First-principles data

crystal, symmetry, case, functional, remark, result
orthorhombic Pb3HfTi2O9, "Cmmm, no. 65", at 4 GPa, DFT (LDA), -, volume 12.2 A^3/atom
HfZrS2Se2, -, "atomically thin sheet, in-plane εxx = εyy = +3%", HSE06@PBE, -, computed band gap Eg 1.96 eV
orthorhombic ordered Ga0.5Al0.5N, "Pmn21, no. 31", "biaxial ε∥ = +3%, (100) plane", MACE-MPA-0 (machine-learned potential), -, total energy per atom referenced to zero strain 22.68 meV per atom; direction-averaged in-plane stress σip (positive for tension) 10.72 GPa
hexagonal TiReS4, "P-6m2, no. 187", at 2 GPa, DFT (LDA), -, mean density of states in a window of roughly ±0.2 eV centred on EF 0.738 states/eV per atom; largest on-site spin moment 0.002 Bohr magnetons
orthorhombic Cu2SnP2Cl2, "Fmm2, no. 42", -, PET-OMat-S (machine-learned potential), -, volume 22.6 A^3/atom
rhombohedral SrMn2Sb2O7, "R32, no. 155", -, PBE+U, -, length of lattice vector a 5.639 Å; c-axis length 23.86 Å
monoclinic Y2HfGeO7, "Cm, no. 8", at 2.5 GPa, r²SCANh, -, computed band gap Eg 3.74 eV
orthorhombic HfTiN, "Cmmm, no. 65", +3.6% uniaxial deformation along [001], DFT (PBEsol), -, volume 13.8 A^3/atom
wurtzite AlP, P63mc, +3% uniaxial strain along [11-20], DFT (PBE), -, total energy per atom referenced to zero strain 6.876 meV per atom; axial stress under uniaxial loading (tensile positive) 3.520 GPa
orthorhombic TiNbO4, "Cmmm, no. 65", -, DFT (PBEsol), doubtful: it includes the strain energy of another functional's geometry, energy per atom referenced to the Pmn21 structure 1.03 meV per atom
monoclinic Al3B5N4As4, "Cm, no. 8", -, DFT (r2SCAN), doubtful: it includes the strain energy of another functional's geometry, ΔHf -0.30 eV/atom
trigonal MoWSSe3, "P3m1, no. 156", +3% uniaxial deformation along [0001], GFN1-xTB (tight binding), doubtful: it relaxed to a cell whose proportions differ from the given one's by over 8%, volume 19.2 A^3/atom
TaNb2C3, Immm, +1% biaxial strain in the (001) plane, DFT (r2SCAN), -, mean density of states in a window of roughly ±0.2 eV centred on EF 0.328 states/eV per atom; total energy per atom referenced to zero strain 4.516 meV per atom; direction-averaged in-plane stress σip (positive for tension) 6.388 GPa
trigonal Y3Al2BN6, "P3m1, no. 156", -, LAK, -, computed lowest direct band-gap energy E_dir 2.304 eV
monoclinic La4CuAlO8, "C2/m, no. 12", -, DFT (PBEsol), -, shortest Al–neighbor distance in the first coordination shell 1.830 Å; distance from aluminum to the furthest atom in its first coordination sphere 1.830 Å
InAuSb2, P3m1, -, DFT (PBEsol), -, mean density of states in a window of roughly ±0.2 eV centred on EF 0.535 states/eV per atom; average electron speed at the Fermi level 6.478 10⁵ m/s